Within r2SCAN + T-matrix and Boltzmann transport, the nitrogen monovacancy (V_N) in GaN (direction-averaged, q = +3, n_def = 1e20 cm⁻³, carrier-phonon scattering not included) (remark: this method missed its lab check on dopants that give free carriers; the defect's scattering is probably a little low; a lower structure may have been missed; this charge state may not be the stable one) is found to have a phonon thermal conductivity at 300 K with mean free paths limited to 20 nm by boundary scattering of 14.7 W/m-K, a phonon thermal conductivity at 300 K with mean free paths limited to 100 nm by boundary scattering of 29.7 W/m-K and a phonon thermal conductivity at 300 K with mean free paths limited to 1000 nm by boundary scattering of 52.2 W/m-K.

an isolated neutral B–Ba atom pair (lowest state found, referenced to the free atoms) was studied in scalar-relativistic MP2 (remark: not checked against measurements), where its two-body interaction energy at 1 Å separation equals 64.36 eV, its two-body interaction energy at 1.1 Å separation equals 42.64 eV, its two-body interaction energy at 1.2 Å separation equals 27.99 eV, its two-body interaction energy at 1.3 Å separation equals 18.35 eV, its two-body interaction energy at 1.4 Å separation equals 12.09 eV and its two-body interaction energy at 1.5 Å separation equals 7.976 eV.

A nearest-neighbor Fᵢ–Fᵢ pair in 4H-CSi (4H polytype, charge -1, spin 1/2, about Cs symmetry, nucleus: Si with 4 C at 1.81 to 1.90 Å, 1.81 Å from the atom with the most spin, mean of 2 alike) was studied in PBEsol on HSE06 geometries (remark: this charge is never the stable one), where its net unpaired spin inside the atomic Voronoi polyhedron equals 0.013 electrons.

A Cd_Ag center in Ag was studied in RPBE (remark: the same calculation in PBEsol missed its lab check), where its elastic dipole P, with P_ij = P δ_ij (positive for expansion of the host) equals 1.4 eV.

H2S adsorbed on bare ZrN(100) (coverage 0.73 per nm², intact) was studied in RPBE (remark: the program warned about an electronic state; at best metastable, as a reacted form is lower in r2SCAN+rVV10), where its shortest bond from adsorbate S to surface Zr equals 2.99 angstrom.

A C atom (bonded to 3 H and C; one of 2 alike) of intact adsorbed 3-hexyne on Mo(110) slab with a p(2×1) array of O adatoms in threefold-coordinated hollows (½ monolayer) (surface concentration Γ = 0.89 nm⁻²) was studied in r2SCAN ΔSCF on r2SCAN+rVV10 geometries (remark: not checked against measurements; a bond of the surface opens), where its core-level C 1s binding-energy shift (relative to C bonded to 3 H and C in gaseous hexyne, after adding the adsorbate-free surface's work function) equals -1.12 eV, its initial-state part of the C 1s shift (relative to C bonded to 3 H and C in gaseous hexyne, after adding the adsorbate-free surface's work function) equals 0.62 eV and its final-state (screening) part of the C 1s shift (relative to C bonded to 3 H and C in gaseous hexyne, after adding the adsorbate-free surface's work function) equals -1.74 eV.

Within PBE0-D3(BJ)//ωB97X-D3(BJ), electron-impact ion-pair formation from gas-phase Pt(CO)₂(OH₂) producing Pt(CO)₂⁻ and H₂O⁺ (remark: not checked against measurements) is found to have a 0 K thermochemical limit for the reaction of 11.48 eV.

Within LAK on r2SCAN geometries, an O atom (bonded to 1 In, 1 Ga and 1 Zn; 2.88 Å from the defect) at interstitial H (charge -1; as a hydroxyl; nearest metals Zn at 2.4 Å, Zn at 2.5 Å, In at 2.8 Å, In at 2.9 Å and In at 2.9 Å) in amorphous In-Ga-Zn oxide (In:Ga:Zn = 2:2:1) (remark: such values missed their lab check; a learned potential made the glass; metals trap two of the electrons, and in HSE06 such forms are almost never as stable as charge +1; includes a lasting rearrangement of the glass) is found to have a C_Q(¹⁷O) of 5.19 MHz.

The reaction [C5H13O2Si]* + HfCl4 → Cl* + [C5H13O2Si]HfCl3* at a full inhibitor layer of trimethoxy(propyl)silane (bound by Si(nPr)(OMe)3 + H* → SiC5H13O2* + CH4O; 2.3 per nm²) on hydroxylated monoclinic ZrO₂(1̄11) with 4.5 bridging OH nm⁻² (1.33 nm² of surface per supercell) was studied in rev-vdW-DF2//r2SCAN+rVV10 (remark: not checked against measurements; in the adsorbed product the ligand only bridges to the surface; other bonds change too), where its energy change of reaction from isolated reactants to adsorbed products equals -0.06 eV.

Within PBEsol, Mn on Fe's site in bcc Fe (Im-3m) is found to have a m_loc (solute) of 1.0 μB and a ΔM_tot (defective minus pristine cell) of -1.2 μB.

A C atom (in a molecule with no bond to the surface; bonded to H, C and S; one of 2 alike) of intact adsorbed thiophene on a-Al₂O₃ (7.2 OH/nm²) (surface concentration Γ = 0.90 nm⁻²) was studied in HSE06 ΔSCF on r2SCAN+rVV10 geometries (remark: its lab check passed, but had no case like this; one small patch, and a learned potential made the glass; the surface is metastable, as it has a lower form; a bond of the surface opens), where its E_B(C 1s) (adsorbate-free surface E_vac = 0, calibrated to one experimental line) equals 289.95 eV.

One Kr atom in amorphous HfSiO₄ network (bottleneck geometry for a single cell: centre to nearest atom of the empty glass 2.26 Å, ring composition 2 Hf, 5 Si and 7 O, shortest guest–glass separation Kr···O 2.74 Å) was studied in rev-vdW-DF2 on r2SCAN+rVV10 geometries (remark: not checked against measurements; a learned potential made the glass), where its percolation barrier for permeation through the glass, measured from the free gas equals 1.87 eV and its diffusion activation energy E_D (maximum along the most favourable pathway through the glass, measured from the most stable site) equals 2.18 eV.

an isolated neutral Ru–In atom pair (lowest state found, referenced to the free atoms) was studied in scalar-relativistic PBE0 (remark: not checked against measurements), where its two-body interaction energy at 1.4 Å separation equals 42.85 eV, its two-body interaction energy at 1.5 Å separation equals 27.82 eV, its two-body interaction energy at 1.6 Å separation equals 17.80 eV, its two-body interaction energy at 1.8 Å separation equals 6.333 eV, its two-body interaction energy at 2 Å separation equals 1.277 eV and its two-body interaction energy at 2.2 Å separation equals -0.772 eV.

Si substituting for As at the (110) antiphase boundary in AsIn (F4̄3m) (with an in-plane translation away from the ideal structure, q = -1) was studied in PBEsol on r2SCAN geometries (remark: not checked against measurements), where its ΔE_seg (site adjacent to the fault plane, nearest position, negative = segregation favored) equals -0.416 eV.

An O atom (bonded to 1 In and 2 Ga at 1.87 to 2.15 Å) in amorphous InGaZnO4 (defect-free, quenched sample 1) was studied in r2SCAN with semicore states (remark: such values missed their lab check; a learned potential made the glass), where its C_Q(¹⁷O) equals 5.51 MHz.

Within rev-vdW-DF2, the AbBcA BaCcB structure of bilayer α-In₂Se₃ with octahedral sides in and tetrahedral sides out (biaxially strained by +2%, stacking written from the bottom layer up, anion sites capitalized) (remark: not checked against measurements) is found to have an electrostatic potential jump from the vacuum below to the vacuum above of 32.9 mV, an interlayer C-mode frequency (rigid-layer approximation) of 13.5 cm^-1, an out-of-plane rigid-layer mode frequency of 22.2 cm^-1 and a ⟨φ⟩_top − ⟨φ⟩_bottom (layer averages of the electrostatic potential at the atoms) of 33.7 mV.

Within PBE0-D3(BJ), the gas-phase reaction Re(CO)4 → Re(CO)3 + CO is found to have a reactant Re-C distance to the leaving group of 1.987 angstrom, a summed Wiberg-Mayer bond order to the departing ligand of 0.90, an inverse compliance constant of the breaking bond of 260 N/m, a net charge on the dissociating ligand in the undissociated reactant from Bader analysis of -0.26 e and a vertical electronic dissociation energy (unrelaxed fragments) of 251 kJ/mol.

Within r2SCAN+rVV10//rev-vdW-DF2, the loss of one H atom from adsorbed AlH(CH₃)Br to the Al/Sc-terminated Al₃Sc(111) surface, leaving Al(CH₃)Br* and H* (remark: this method puts whole depositions too far uphill) is found to have a reaction energy with each species adsorbed separately of -0.41 eV.

Within r2SCAN with semicore states, a Zn atom (bonded to 4 O at 1.97 to 2.04 Å) in amorphous InZnO_x (In/Zn = 1/3) (quenched structure 1, no defects) (remark: such values missed their lab check; a learned potential made the glass; the sign means little, as η is near 1) is found to have a nuclear quadrupole coupling constant C_Q of ⁶⁷Zn of 14.4 MHz.

Within transition-state theory on ωB97M-V//PBE0-D3(BJ), the gas-phase reaction WBr5 + NH3 → WBr4(NH2) + HBr (remark: not checked against measurements; spin-orbit coupling is treated only roughly; the barrier from the reactants' complex may be much higher) is found to have a log10 of the pseudo-first-order rate constant in s⁻¹ at 100 Pa of co-reactant and 200 °C of -0.9, a log10 of the pseudo-first-order rate constant in s⁻¹ at 100 Pa of co-reactant and 300 °C of -0.3 and a log10 of the pseudo-first-order rate constant in s⁻¹ at 100 Pa of co-reactant and 400 °C of 0.1.

a Ge•(Si₂Ge) dangling bond near the relaxed Si₀.₅Ge₀.₅(001)/SiO₂ boundary (distance from interface 1 into the Si₀.₅Ge₀.₅: 1.4 Å) was studied in HSE06 (remark: one site in one model; this method failed its lab check on Si and SiC), where its Hubbard U of the defect level, U_eff, with q = 0 as the middle charge state equals 0.58 eV.

Within a mean-field microkinetic model on optB88-vdW//rev-vdW-DF2 (worse than guessing on published processes), thermal Rh ALD (precursor: Rh(C₂H₄)₂(acac), reactant: Al(CH₃)₃, substrate: Rh(111)) (doses: 10 Pa for 2 s then 100 Pa for 10 s, with 5 s purges, acac: acetylacetonate) (remark: this model missed its lab check; the model has no sink for the precursor's carbon, so any that stays limits growth; saturation is unsure, as dense layers rebuild the surface; the cycles deposit an excess of the co-reactant's metal, with solid C favoured; the co-reactant alone keeps depositing its own metal) is found to have a net Rh GPC at 400 °C of 0.081 atoms/nm².

Within r2SCAN+rVV10, a free-standing (100) slab of polar orthorhombic (Pca21) HfO₂ with 6 cation layers (polar axis [001], 2 added O (peroxo) per side per 25 Å² cell) (remark: not checked against measurements) is found to have a mean bond length of peroxide O bound to 2 cations (at the surface) of 2.12 Å and a mean Bader charge of peroxide O bound to 2 cations (at the surface) of -0.69 e.

Within ωB97M-V//ωB97X-D3(BJ), the fragmentation of gas-phase CF₃COOH⁺ to HOCO⁺ and neutral CF₃ (parent molecule: trifluoroacetic acid) (remark: not checked against measurements) is found to have a ΔE_diss(0 K) of 0.49 eV.

Within r2SCAN, a free-standing 0.61 nm diameter [0001] nanowire of WC (P-6m2) (8 atoms per repeat, as W4C4, 300 K, current along the wire) (remark: not checked against measurements; partly reconstructed from the ideal cut; magnetic here, unlike the bulk, perhaps spuriously; functionals differ widely on its moments) is found to have a ballistic conductance G with a rigid -0.2 eV shift of the Fermi level of 3.25 G₀, a ballistic conductance G with a rigid -0.1 eV shift of the Fermi level of 3.49 G₀, a ballistic conductance G with a rigid +0.1 eV shift of the Fermi level of 3.69 G₀ and a ballistic conductance G with a rigid +0.2 eV shift of the Fermi level of 4.34 G₀.

Interstitial H next to interstitial H in β-Si3N4 (P63/m) (charge 0, C3h symmetry) was studied in RPBE at r2SCAN's lattice, where its H–H bond length at the defect equals 0.736 angstrom.

An O atom (bonded to Mo) of intact adsorbed MoO2Cl2 on bare anatase TiO2(101) (coverage 0.86 per nm²) was studied in PBEsol ΔSCF on r2SCAN+rVV10 geometries (remark: not checked against measurements; partly dissociated, with a bond stretched by over 18%), where its O 1s core-level shift (CLS) from the line of O bound to Mo in gas-phase MoO₂Cl₂ equals -1.79 eV.

Within TASK on r2SCAN+rVV10 geometries, the short-circuited Mo(110)/Pca2_1-Hf₀.₅Zr₀.₅O₂(001)/Mo(110) heterostructure (8 cation planes thick, ordered alloy, bcc Mo strained to fit the film, abrupt single-domain model, polarization counted from cubic fluorite, with 1/2 H added for each outermost cation at its top interface, at the top electrode) (remark: the same calculation in r2SCAN+rVV10 missed its lab check; includes any change in the interface's bonding) is found to have a change in electron barrier height on polarisation reversal (pointing away from the electrode minus towards it) of -0.29 eV.

Within CCSD(T)//ωB97X-D3(BJ), gaseous Se(NH2)2 (name: diamidoselenium) (remark: not checked against measurements) is found to have a vertical ionization energy of 8.94 eV and an AIE of 8.10 eV.

the Σ7 (21-30) twin boundary in WC-type MoP was studied in LAK + Landauer transport (remark: the same calculation in r2SCAN missed its lab check on pure metals' clean boundaries), where its RA product equals 2.79 fΩ m², its mean electron reflectivity equals 62.0 % and its Landauer conductance per unit area equals 0.2220 ×10¹⁵ S/m².

Within HSE06 on r2SCAN geometries, an In atom (with a share of the trapped electrons; neighbours O at 2.10, 2.16, 2.25 and 2.43 Å; nearest metal In at 2.86 Å; 1.75 Å from the defect) at an O vacancy (charge 0; the missing O was bonded to 3 In; nearest metals In at 1.8 Å, In at 1.8 Å, In at 2.5 Å, In at 3.4 Å and In at 3.7 Å) in amorphous form of In₂O₃ (remark: such values missed their lab check, which had only other elements; a learned potential made the glass) is found to have a nuclear quadrupole interaction constant C_Q(¹¹⁵In) of -266 MHz and a quadrupole asymmetry parameter η of 0.65.

a single Ta adatom on a free monolayer of MoS2, with one top S in 16 missing (unreacted with the surface) was studied in rev-vdW-DF2 (remark: the same calculation in r2SCAN+rVV10 missed its lab check), where its energy released on adsorbing a free atom from vacuum (positive if exothermic) equals 6.21 eV.